Simulation summary

SiO$_{2}$ (amorphous, dried, strained and exposed Si, free OH: 1.4/nm²), reacted SiCl4 (split into Cl3Si (on O) and Cl (on Si)), coverage 0.69 × 10¹⁴ cm⁻² by r²SCAN on r²SCAN+rVV10 geometries (remark: one small patch, and a learned potential made the glass; the surface is metastable, as it has a lower form; other products may be lower) => ΔE$_{vac}$ (adsorbate-covered minus adsorbate-free surface) 0.06 eV